{"formula": "magnesium tin nitride (MgSnN2)", "sg": "P3m1, #156", "case": "-1.6% biaxial strain in the (11-20) plane", "xc": "PBE", "strain normal to the (11-20) plane [%]": 1.245}